DFT results

AM05 gives Ge2N2O (Cmc21) a m<sub>h</sub>* (harmonic average over directions) of 1.545 m₀.
r2SCAN predicts that NaCl-type strontium selenide has a m<sub>h</sub>* (harmonic average over directions) of 0.472 m₀.
PBE predicts that Hg<sub>2</sub>Mg<sub>2</sub>Se<sub>3</sub>Te (Pm) has a m<sub>h</sub>* (harmonic average over directions) of 0.156 m₀.
PBEsol gives GaAl3O6 (Cm) a m<sub>h</sub>* (harmonic average over directions) of 4.000 m₀.
WC gives NbS<sub>2</sub>Cl<sub>2</sub> (C2/m) (-3.6% uniaxial strain parallel to [001]) a m<sub>h</sub>* (harmonic average over directions) of 1.957 m₀.
WC predicts that PZT 50/50 (R3m) has a m<sub>h</sub>* (harmonic average over directions) of 0.621 m₀.
PBEsol predicts that Cd<sub>3</sub>SeTe<sub>2</sub> (Imm2) ((010) in-plane biaxial strain of +0.75%) has a m<sub>h</sub>* (harmonic average over directions) of 0.139 m₀, a total energy per atom referenced to zero strain of 0.701 meV/atom and an average of the two in-plane principal stresses (tension taken as positive) of 0.538 GPa.
revPBE gives tin dioxide (P3<sub>2</sub>21) (remark: doubtful) a m<sub>h</sub>* (harmonic average over directions) of 4.132 m₀.
PBEsol gives Hg<sub>3</sub>Pb<sub>2</sub>S<sub>5</sub> (I-4m2) (remark: doubtful) a m<sub>h</sub>* (harmonic average over directions) of 0.493 m₀.
PBEsol gives zinc silicon nitride (R3m) a m<sub>h</sub>* (harmonic average over directions) of 0.564 m₀.
GLLB-SC gives orthorhombic magnesium germanium nitride (Pna2<sub>1</sub>) (+2% uniaxial strain parallel to [010]) a m<sub>h</sub>* (harmonic average over directions) of 0.687 m₀.
PBEsol gives VLiK<sub>2</sub>S<sub>4</sub> (Fddd) ((001) in-plane biaxial strain of -1%) a m<sub>h</sub>* (harmonic average over directions) of 1.740 m₀, a total energy per atom referenced to zero strain of 0.873 meV/atom and an average of the two in-plane principal stresses (tension taken as positive) of -0.401 GPa.
PBEsol predicts that SnSi2O6 (C222) (at 12 GPa) has a m<sub>h</sub>* (harmonic average over directions) of 1.422 m₀.
LDA (VWN) gives zirconium germanate (Cmmm) a m<sub>h</sub>* (harmonic average over directions) of 1.675 m₀.
r2SCAN gives Ba3NiTa2O9 (P-3m1) (remark: doubtful) a m<sub>h</sub>* (harmonic average over directions) of 4.019 m₀.
LDA predicts that a 2D form of Ga4TeSeS2 has a m<sub>h</sub>* (harmonic average over directions) of 0.209 m₀.
PBEsol predicts that KCr3O8 (C2/m) (+2% uniaxial strain along [001]) (remark: doubtful: the gap is so narrow that the bands may be inverted) has a m<sub>h</sub>* (harmonic average over directions) of 2.416 m₀.
GLLB-SC gives arsenopyrite-type RuSbS (remark: doubtful) a m<sub>h</sub>* (harmonic average over directions) of 0.623 m₀.
r2SCAN+rVV10 predicts that HfCSi<sub>4</sub>N<sub>8</sub> (Pm) has a m<sub>h</sub>* (harmonic average over directions) of 1.231 m₀.
GFN1-xTB (tight binding) predicts that Mo2SSe3 (P3m1) (remark: doubtful: it relaxed to a cell whose proportions differ from the given one's by over 8%) has a m<sub>h</sub>* (harmonic average over directions) of 1.253 m₀.
WC gives ordered Al<sub>0.5</sub>Ga<sub>0.5</sub>P (P-4m2) ((001) in-plane biaxial strain of -3%) a m<sub>h</sub>* (harmonic average over directions) of 0.282 m₀, a total energy per atom referenced to zero strain of 16.39 meV/atom and an average of the two in-plane principal stresses (tension taken as positive) of -4.364 GPa.
LDA gives Zn2SO4 (P2/c) (+1.5% biaxial strain in the (001) plane, other dimensions held) a m<sub>h</sub>* (harmonic average over directions) of 0.632 m₀, a total energy per atom referenced to zero strain of 2.944 meV/atom and an average of the two in-plane principal stresses (tension taken as positive) of 2.273 GPa.
PBEsol predicts that Mg<sub>6</sub>S<sub>3</sub>SeTe<sub>2</sub> (Pmm2) (remark: doubtful) has a m<sub>h</sub>* (harmonic average over directions) of 0.687 m₀.
PBE predicts that Cd4SSeTe2 (No. 156) (+1.5% biaxial strain parallel to (0001)) (remark: doubtful: the gap is so narrow that the bands may be inverted) has a m<sub>h</sub>* (harmonic average over directions) of 0.133 m₀.